ωB97X-D3(BJ) gives the gas-phase protolysis AlH2(CH3) + H2 → AlH3 + CH4 a bond length r(Al–C) (reactant 1, reacting bond) of 1.95 Å, a Mayer bond order (MBO) of the reactive Al–C bond in the first reactant of 1.07, a Hirshfeld partial charge on the Al atom of the first reactant of 0.52 e, a length of the H-H bond of the second reactant that undergoes reaction of 0.76 Å and a H-H Mayer bond order (reacting bond, second reactant) of 1.00.
ωB97X-D3(BJ) predicts that the pre-reaction complex of the gas-phase protolysis AlH(CH3)Cl + HCl → AlHCl2 + CH4 (spin multiplicity 1) has a r_Al–C (bond cleaved in the reaction) of 1.94 Å, a Mayer bond index of the Al-C bond that the reaction cleaves of 1.09, a r_H–Cl (bond cleaved in the reaction) of 1.29 Å, a Mayer bond index of the H-Cl bond that the reaction cleaves of 0.93, a r(Al–Cl) for the bond made in the reaction of 2.62 Å and a bond order (Mayer) of the Al–Cl bond formed on going from reactants to products of 0.31.
ωB97X-D3(BJ) predicts that the saddle point for the gas-phase Al(C2H5)(CH3)Cl + Zn(C2H5)2 → Al(C2H5)2Cl + Zn(C2H5)(CH3) ligand-exchange reaction (along the singlet reaction coordinate) has a d(Al–C) of the breaking bond of 2.04 Å, a MBO(Al–C) for the breaking bond of 0.79, a d(Zn–C) of the breaking bond of 2.53 Å, a MBO(Zn–C) for the breaking bond of 0.20, a bond-forming Al···C distance of 2.01 Å and a Mayer bond order (MBO) of the Al–C bond being formed of 0.83.